First-principles data

At the r²SCAN+U level, MnTi3Sn2P6O24 (R3, rhombohedral) shows an in-plane (ab) hole effective mass of 49 m_0 and a hole effective mass along the c axis of 16 m_0.

According to r2SCAN meta-GGA, PtIr2W (Ama2, orthorhombic) has an elastic stiffness C11 of 584 GPa, an elastic stiffness C12 of 234 GPa, an elastic stiffness C13 of 258 GPa, an elastic stiffness C22 of 593 GPa, an elastic stiffness C23 of 224 GPa and an elastic stiffness C33 of 559 GPa.

At the r2SCAN meta-GGA level, Ga2RhCoLa (P2_1/m, monoclinic) (remark: metallic, and in good metals electrons carry most of the heat) shows a bulk modulus divided by modulus of rigidity of 2.40, a longitudinal sound velocity vL of 4.30 km s⁻¹, a transverse wave speed cT of 2.22 km s⁻¹, an average speed of sound of 2.49 km s⁻¹, a TD of 283 K and a minimum phonon thermal conductivity of 0.71 W/mK.

At the r²SCAN+rVV10 level, Bi3Pt2Ca3 (Cmcm, orthorhombic) shows a closest Pt–Bi contact distance of 2.73 Å and a closest Ca–Pt contact distance of 3.12 Å.

According to r2SCAN meta-GGA, IrMn4Nb (F-43m, cubic) has a reflectivity at 450 nm of 56 %, a reflectivity at 550 nm of 59 %, a reflectivity at 633 nm of 62 % and a reflectivity at 650 nm of 62 %.

At the r2SCAN meta-GGA level, Y2MgZr3N6 (C2/m) shows a reflectance dip wavelength of 580 nm and a reflectance R(λ_dip) of 3 %.

According to r²SCAN+rVV10, Ga4AuS7 (Pmn2_1, orthorhombic) has an absolute value of the spin moment μS at the Au site (SOC included) of 0.16 μB.

At the r2SCAN meta-GGA level, AlTmCO (P6_3mc, hexagonal) shows an electron effective mass of 0.47 m_0.

According to r2SCAN meta-GGA, Ga13Au2 (P-1, triclinic) has a cell volume per atom of 18 A^3/atom.

At the r²SCAN shifted to the HSE06 gap level, BaAuScS3 (P21/m) shows a static index of refraction (electronic only) of 2.67, an ε_inf of 7.15, an index of refraction n for 589 nm light of 2.92, a birefringence in the long-wavelength limit of 0.070, a birefringence Δn at 589 nm of 0.106 and a photon energy at which the direct absorption coefficient reaches 1 μm⁻¹ of 0.86 eV.

At the r2SCAN meta-GGA level, Nb2Hg2O7 pyrochlore shows a per-atom electron population of the occupied Hg(5d) states of 9.9, a barycentre of the filled part of the Hg 5d band referenced to the valence band edge Ev of -4.58 eV, a per-atom electron population of the occupied Nb(4d) states of 2.5, a barycentre of the filled part of the Nb 4d band referenced to the valence band edge Ev of -3.55 eV, a per-atom electron population of the occupied O(2p) states of 4.9 and a barycentre of the filled part of the O 2p band referenced to the valence band edge Ev of -2.11 eV.

At the r2SCAN meta-GGA level, GdAl3(BO3)4 (C2) shows a B0 of 202 GPa.

At the r2SCAN meta-GGA level, Ni5Pr2B4 (C2/m, monoclinic) shows a maximum ρλ over the transport axes of 30.6 ×10⁻¹⁶ Ω m².

According to r2SCAN meta-GGA, MoSi2 (Pnma) has an elastic stiffness C11 of 370 GPa, an elastic stiffness C12 of 109 GPa, an elastic stiffness C13 of 95.4 GPa, an elastic stiffness C22 of 373 GPa, an elastic stiffness C23 of 107 GPa and an elastic stiffness C33 of 484 GPa.

At the r2SCAN meta-GGA level, NaLi2RhCl6 (R3) shows an electron effective mass of 6.30 m_0.

At the r2SCAN meta-GGA level, Mg3Sb (I4/mmm, tetragonal) shows a heat of formation of -0.2 eV/atom.